When CdSnO3 (space group P21/m) is calculated with SCAN (remark: doubtful: it includes the strain energy of another functional's geometry), the enthalpy of formation is -1.6 eV atom⁻¹.
We ran DFT (r2SCAN) on the (11-20) surface of rhombohedral Ca₂Mg₂Cu (space group R-3m, no. 166) (7.8 Å film) and found that its surface energy is 0.7 J/m².
We ran WC on a neutral Al-on-Fe antisite in CaFe2Al3 (space group Cmcm) (24-atom cell) and found that its average DOS within approximately ±0.4 eV of the Fermi level is 0.634 states/eV per atom, its spin polarization P close to the Fermi level is -21.18 %, its total magnetic moment per cell is 9.987 μB and its largest on-site spin moment is 1.812 μB.
When Ca2Mg3InZn8 (space group P-4m2) is calculated with DFT (PBEsol), the enthalpy of formation is -0.2 eV atom⁻¹.
We ran v2-sregTM on Cu incorporated on the Mg sublattice (Cu_Mg) in orthorhombic MgAlNO (space group Pca2₁, no. 29) (1 in 8) and found that its total magnetic moment per cell is 0.995 μB and its largest on-site spin moment is 0.566 μB.
We ran DFT (r2SCAN) on the (110) surface of half-Heusler TmPtSb (4.6 Å film) and found that its workfunction is 3.5 eV.
When the (001) surface of ZrNi4P2 (space group P42/mnm) (3.5 Å film) is calculated with DFT (LDA), the workfunction is 4.8 eV.
When tetragonal IrCo₈ (space group I4/mmm, no. 139) is calculated with DFT (PBEsol), the V/N is 11 A^3/atom.
We ran hybrid DFT (HSE06) on Y substituting for La in KLaS2 (space group R-3m) (1 in 7) and found that its lattice parameter a is 4.248 Å, its lattice parameter c is 22.04 Å, its mean dopant-site bond length (CN = 6) is 2.793 Å and its relative variation of the volume per atom is -1.589 %.
When Cu incorporated on the Cd sublattice (Cu_Cd) in orthorhombic CdZnGeO₄ (space group Cmcm, no. 63) (1 in 4) is calculated with DFT (r2SCAN), the total magnetic moment per cell is 1 μB and the largest on-site spin moment is 0.709 μB.
We ran rev-vdW-DF2 on monoclinic Ag₂SeS₃Ta₂O₁₄ (space group Pm, no. 6) and found that its V/N is 14 A^3/atom.
We ran MACE-MPA-0 (machine-learned potential) on orthorhombic NbRu₄CuAl₄ (space group Amm2, no. 38) and found that its enthalpy of formation is -0.6 eV atom⁻¹.